compound & symmetry & system & theory & remark & result \\
\hline
zinc blende AlN co-doped with 4.17% Ga and 4.17% Y on the cation sites & - & stress-free, Al44Ga2Y2N48 SQS supercell, one configuration & DFT-PBEsol & not checked against measurements & lattice parameter a 4.417 Å \\
In-Ga-Zn oxide (amorphous, 1:2:1 metal atomic ratio) & - & O vacancy holding one H (charge 0; with one electron trapped on metals) & HSE06 on r²SCAN geometries & not checked against measurements; a learned potential made the glass; such forms are almost never the stable ones; some sites may ionize in a larger cell; some sites have a separate and much higher structure than the next lower charge's & total In, Ga and H hyperfine broadening of the ESR signal (1σ), average of 21 sites 324.6 mT; minimum standard deviation of the full EPR spectrum due to In, Ga and H hyperfine coupling among 21 sites 59.9 mT; largest overall EPR linewidth (standard deviation) from In, Ga and H hyperfine interactions across 21 sites 861.8 mT; site-to-site variability (1σ) of the overall EPR envelope width, taken as a standard deviation, from In, Ga and H hyperfine structure (21 sites) 244.3 mT \\
o-HfO2 & Pca2_1, orthorhombic & complex formed by carbon replacing oxygen and silicon replacing hafnium, charge -1, spin 1/2, on the O site with 4 Hf at a mean 2.18 Å, about C1 symmetry, nucleus: Hf with 6 O at 2.04 to 2.25 Å and 1 C at 2.32 Å, 2.32 Å from the atom with the most spin & PBEsol on HSE06 geometries & this charge is never the stable one; the electron may be partly the host's own; the isotropic part lacks core polarization & isotropic component of the ¹⁷⁷Hf hyperfine tensor 33.6 MHz; dipolar ¹⁷⁷Hf hyperfine coupling constant T (A∥ = a_iso + 2T) 5.50 MHz \\
(0001)-oriented α-Al2O3 with a hydroxylated surface (15.3 bridging OH sites/nm²) & - & band of the skeletal bend at CH bonded to two C (the 3rd highest in wavenumber of 4 such; one mode per cell) at the reacting site after the step O-H* + SiPh(OMe)3 → O-SiPh(OMe)2* + MeOH, computational cell 1.4 nm² in area & rev-vdW-DF2 & not checked against measurements; the product may have lower forms & IIR per cell (E ⊥ surface) 0.4 km/mol \\
otherwise clean Si(001)-2×1 with an in-plane strain of −1.5% & - & reaction SiH3* → SiH2* + H* (decomposition of an adsorbed fragment; the group's H moves to a surface Si atom that is three or more bonds from its site, and its Si atom bonds to a surface Si atom that is two bonds from its site) at the two atoms of one dimer (Si-SiH3 and Si-H), slab model with a 2.29 nm² lateral cell & r²SCAN+rVV10 & not checked against measurements; a bare dimer is flat rather than buckled in some state & ΔrE -0.68 eV; reaction energy for forming the product at the most favorable site found -0.94 eV \\
gaseous MoI2 & - & name: molybdenum diiodide & G0W0@ωB97X-D3(BJ)//ωB97X-D3(BJ) & not checked against measurements & ionization energy of occupied level 1, counted from the highest, degenerate levels grouped 8.3 eV; ionization energy of occupied level 2, counted from the highest, degenerate levels grouped 8.7 eV; ionization energy of occupied level 3, counted from the highest, degenerate levels grouped 9.3 eV; ionization energy of occupied level 4, counted from the highest, degenerate levels grouped 9.4 eV; ionization energy of occupied level 5, counted from the highest, degenerate levels grouped 9.9 eV; ionization energy of occupied level 6, counted from the highest, degenerate levels grouped 10.1 eV \\
the transition state of the gas-phase protolysis Pt(MeCp)(CH3)3 + HBr → Pt(CH3)3Br + MeCpH & - & singlet path; MeCpH: 1-methylcyclopentadiene & ωB97X-D3(BJ) & - & magnitude of the imaginary wavenumber 121 cm⁻¹; Hirshfeld group charge Q of the atoms originating from the first reactant 0.49 e \\
wurtzite AlN & P63mc & interstitial Co, charge +1, 2 unpaired electrons, no free-carrier scattering, 1e20 defects/cm³ & HSE06 (partly with r²SCAN force constants) + T-matrix and Boltzmann transport & the same calculation in r2SCAN missed its lab check on dopants that give free carriers; the defect's scattering is probably a little low; leaves out scattering by the defect's spin or reorientation & lattice thermal conductivity perpendicular to the c axis at room temperature 160 W/(m·K); c-axis lattice thermal conductivity κL at room temperature 149 W/(m·K) \\
Cl-for-Si substitution at the commensurate interface of tetragonal MoSi2(110) with two-layer graphene & - & interfacial area of 0.71 nm² per solute, 4:13 surface-cell matching, rotated 13.9°, strains of 2.1% and 1.8% applied to the graphene & rev-vdW-DF2 & the same calculation in r2SCAN missed its lab check; an idealized interface, with no sites tried inside the graphene & free-surface minus interface segregation energy per solute atom (Rice-Wang, negative = embrittling), with the solute on the MoSi2 fracture surface -1.00 eV \\
TaN & Fm-3m, cubic & freestanding 1.91 nm thick membrane with (111) surface orientation, made, conduction along [1-21] at 300 K, 15 layers of atoms, each face ending in tantalum & DFT-r2SCAN & not checked against measurements & ballistic conductance per unit width 23.1 G₀/nm; ballistic conductance per unit cross-sectional area 0.938 ×10¹⁵ S/m²; bulk-normalized ballistic conductance per area 0.567; bulk-normalized conductivity (CRTA, same τ as bulk) 0.395 \\
single Mn adatom at a type-A step edge (square microfacet) of Ti(0001) & - & - & r²SCAN+rVV10 & this method missed its lab check on metal adatoms; the adatom is metastable, as it's lower once it enters or rearranges the surface; functionals disagree on its spin & ΔE_ads at the bottom of the step, from the free atom (negative for exothermic adsorption) -3.620 eV \\
Pca2₁ Hf0.5Zr0.5O2 with 6.25% Li on cation sites, compensated by vacancies on 4.69% of O sites & - & cell relaxed to zero stress, single Hf15Zr15Li2O61 SQS, lowest-energy polarization inversion path found with no imposed uniformity, 32 f.u. & DFT-r2SCAN & not checked against measurements; the polar phase is strongly distorted & transition-state energy for polarization switching, relative to the initial polar state 11.4 meV per formula unit \\
hydroxylated β-Ga2O3(010) at a terminal OH coverage of 5.8 nm⁻² and a bridging OH coverage of 5.8 nm⁻² & - & O atom (in C4H13N2OSn; bonded to H and Sn, and to Ga of the surface) of the adsorbed product of the step O-Sn(NMe2)3* + H2O → O-Sn(NMe2)2(OH)* + HNMe2 (earlier: Sn(NMe2)4 binds at O-H and loses NMe2 as HNMe2), θ = 0.73 nm⁻² & r²SCAN+rVV10 & the product may have lower forms & bond distance R(O–H) 0.97 Å; bond distance R(O–Sn) 2.17 Å; bond length between adsorbate O and surface Ga 2.01 Å; z − z(top heavy atom of the adsorbate-free surface) -0.3 Å \\
otherwise unpassivated Si(001)-(2×1) with Ge in the topmost layer & - & reaction Si2H5* → SiH(SiH3)* + H* (decomposition of an adsorbed fragment; the group's H moves to a surface Ge atom that is two bonds from its site, and its Si atom bonds to a surface Ge atom that is two bonds from its site) at the two atoms of one dimer (Ge-Si2H5 and Ge-H), slab model with a 2.36 nm² lateral cell & HSE06-D3(BJ)//r²SCAN+rVV10 & not checked against measurements; the reference surface relaxed to a lower form & reaction energy for forming the product at the most favorable site found -0.14 eV \\
β-Si3N4 & - & complex formed by oxygen at an interstitial site and oxygen at an interstitial site, spin-polarized, total moment 0 μB at charge state 0 and 1 μB at charge state -1, not the lowest-energy structure but a metastable one at charge state -1 & HISS & a lower electronic state was found; other motions may carry the capture; such barriers missed their lab check, and real ones can be far lower & Marcus barrier for electron capture in charge state 0 1.21 eV \\
wurtzite BeO & - & complex formed by boron replacing beryllium and fluorine replacing oxygen, charge 0, atom: B with 3 O at 1.45 to 1.62 Å and 2 Be at 1.88 to 1.97 Å, part of the defect & r²SCAN ΔSCF & such values missed their lab check, which had only other elements & B 1s core-level shift with respect to B_Be in the +1 charge state -4.30 eV; B 1s initial-state CLS vs. B_Be (q = +1) -3.76 eV; final-state contribution to the B 1s core-level shift relative to B on the Be site in charge state +1 -0.54 eV \\